Simulation summary

Calculations on La2LiZnSi2 [P-6m2] with DFT-HSE06 yield a DOS within ~0.2 eV of E_F of 0.434 states/eV per atom.

Calculations on SrLaGa4 [I-4m2] (on the lattice of SrLaSi4) with DFT (LDA) yield a DOS within ~0.2 eV of E_F of 0.788 states/eV per atom.

Calculations on WCo2Ni [P4/mmm] with WC yield a DOS within ~0.2 eV of E_F of 0.535 states/eV per atom and a mean Fermi velocity ⟨v_F⟩ of 2.341 10⁵ m/s.

With DFT-r2SCAN, we obtain for La2ZnNiSb2 [P-6m2] a DOS within ~0.2 eV of E_F of 0.631 states/eV per atom, a Drude plasma energy ħω_p averaged over directions of 3.010 eV, a basal-plane Drude plasma energy ħω_p of 3.623 eV, an unscreened plasma frequency along c of 0.965 eV, a ρ × λ (directional average) of 22.90 10⁻¹⁶ Ω m² and a basal-plane ρλ of 15.91 10⁻¹⁶ Ω m².

Calculations on Sn2TiSe6 [C2/m] with r2SCAN+rVV10 yield a DOS within ~0.2 eV of E_F of 0.114 states/eV per atom, a shear modulus (VRH average) of 18.82 GPa, a Young's modulus (Voigt–Reuss–Hill average) of 47.26 GPa and a Hill-averaged Poisson ratio of 0.256.

Calculations on MgCu2Zn2O5 [R3m] (using the MgCd2Zn2O5 cell parameters) with DFT-HSE06 yield a DOS within ~0.2 eV of E_F of 0.293 states/eV per atom.

With DFT-PBEsol, we obtain for HfCuSi2 [P4/nmm] ((001) in-plane biaxial strain of +2.4%) a DOS within ~0.2 eV of E_F of 0.414 states/eV per atom, an elastic strain energy of 12.72 meV/atom and an average in-plane stress (tensile positive) of 5.601 GPa.

With DFT-HSE06, we obtain for TiTaAgC [R3m] a DOS within ~0.2 eV of E_F of 0.231 states/eV per atom and a mean Fermi velocity ⟨v_F⟩ of 3.638 10⁵ m/s.

Calculations on Heusler Rh2CuSn with DFT-HSE06 yield a DOS within ~0.2 eV of E_F of 0.293 states/eV per atom and a mean Fermi velocity ⟨v_F⟩ of 7.095 10⁵ m/s.

Calculations on IrRuCuAl [F-43m] with SCAN yield a DOS within ~0.2 eV of E_F of 1.063 states/eV per atom and a mean Fermi velocity ⟨v_F⟩ of 3.615 10⁵ m/s.

Calculations on TiOsGa2 [F-43m] with DFT-r2SCAN yield a DOS within ~0.2 eV of E_F of 0.131 states/eV per atom.

With DFT-r2SCAN, we obtain for bcc copper a DOS within ~0.2 eV of E_F of 0.295 states/eV per atom and a mean Fermi velocity ⟨v_F⟩ of 11.37 10⁵ m/s.

With DFT (LDA), we obtain for VPbO2 [R-3m] (+2% axial strain along [11-20] at fixed cross-section) a DOS within ~0.2 eV of E_F of 0.965 states/eV per atom, a mean Fermi velocity ⟨v_F⟩ of 2.193 10⁵ m/s, a degree of spin polarisation around E_F of 90.24 % and a largest single-site spin moment (m_max) of 1.687 μB.

Calculations on NbWSe2Te2 [P3m1] with MS-PBEl yield a DOS within ~0.2 eV of E_F of 0.530 states/eV per atom.

With TM, we obtain for beta-tungsten monoboride (uniaxial [001] strain of +1%) a DOS within ~0.2 eV of E_F of 0.389 states/eV per atom, a mean Fermi velocity ⟨v_F⟩ of 6.691 10⁵ m/s, an elastic strain energy of 1.284 meV/atom and a uniaxial stress (+ tensile, − compressive) of 4.141 GPa.

With LAK, we obtain for AgLaYAl [F-43m] a DOS within ~0.2 eV of E_F of 0.742 states/eV per atom and a mean Fermi velocity ⟨v_F⟩ of 2.465 10⁵ m/s.